Computed values

crystal	symmetry	system	theory	remark	average outward breathing displacement of the defect's nearest neighbours [angstrom]	maximum host-atom displacement [angstrom]
AgCl$_2$Li	I-42d, #122	neutral Cl vacancy (VCl), calculated in a cell of 32 atoms	r2SCAN	-	-0.252	0.709
NbO$_8$Ti$_2$W	Cmm2, #35	neutral Ti vacancy (VTi) (site 1 of 2), calculated in a cell of 24 atoms	r2SCAN	-	0.151	0.265
CCrNZr	R3m, #160	neutral Zr vacancy (VZr), calculated in a cell of 28 atoms	r2SCAN	not the ground state	0.115	0.195
AuCs$_2$O$_4$Pd	Amm2, #38	neutral Pd vacancy (VPd), calculated in a cell of 32 atoms	r2SCAN	-	0.238	0.311
CNbSnTi	P-3m1, #164	neutral Nb-on-Ti antisite (NbTi), calculated in a cell of 32 atoms	r2SCAN	-	0.024	0.024
GaSiZr$_4$	I422, #97	neutral Si vacancy (VSi), calculated in a cell of 24 atoms	r2SCAN	-	0.017	0.040
C$_8$MoSi$_3$Ta$_4$	P3m1, #156	neutral Si vacancy (VSi) (site 2 of 3), calculated in a cell of 48 atoms	r2SCAN	-	0.397	0.443
AlB$_2$N$_3$	Pm, #6	neutral B vacancy (VB) (site 1 of 4), calculated in a cell of 48 atoms	r2SCAN	-	0.185	0.272
Al$_3$Ga$_2$P$_5$	I-4m2, #119	neutral Ga-on-Al antisite (GaAl) (site 2 of 2), calculated in a cell of 50 atoms	HSE06	-	0.003	0.003
ordered In₀.₆Ga₀.₂Al₀.₂Sb	Imm2	neutral Ga_{Sb} (site 3 of 5), 30-atom supercell	r2SCAN	-	-0.163	0.194
C$_2$N$_6$Nb$_3$Ti$_5$	Pm, #6	neutral C vacancy (VC) (next to 4 Nb and 2 Ti), calculated in a cell of 32 atoms	r2SCAN	-	0.045	0.076
YPd2Al3	P6/mmm	neutral Y vacancy, 54-atom cell	r2SCAN	-	0.011	0.075